Q: What does PBEsol give for tetragonal Ga₂VZn(100) surface [I-4m2] (7.3 Å film) (remark: doubtful: the cells may be in different spin or electronic states, so their differences needn't come from the stated change)?
A: The work function φ is 4.39 eV.